crystal, system, theory, remark, minimum bond distance r_min(O–Ga) [Å], distance from O to its farthest bonded Ga neighbor [Å], O–Ga bond length to the adsorbate [Å]
"hydroxylated β-Ga2O3(010), with 5.8 terminal OH and 5.8 bridging OH per nm²", "surface O atom (bonded to 2 Ga, and to Ga of the adsorbate; 1.8 Å below the adsorbate-free surface's top heavy atom) beside the adsorbed product of the step O-GaMe2* + H2O → O-GaMe(OH)* + CH4 (earlier: GaMe3 binds at O-H and loses Me as CH4), coverage 0.73 per nm²", r2SCAN+rVV10, the product may have lower forms, 1.85, 1.93, 1.85